## gaseous Bi(OMe)2, name: dimethoxobismuth
ωB97X-D3(BJ) results
ZPE: 2.254 eV

## gaseous SiCpH, name: (cyclopentadienyl)hydridosilicon
ωB97X-D3(BJ) results
ZPE: 2.487 eV

## gaseous SiBr(OMe)3, name: bromotrimethoxysilane
ωB97X-D3(BJ) results
ZPE: 3.571 eV

## gaseous Ti(NMe2)4⁺, doublet, cation of: tetrakis(dimethylamido)titanium (TDMAT)
ωB97X-D3(BJ) results
ZPE: 8.968 eV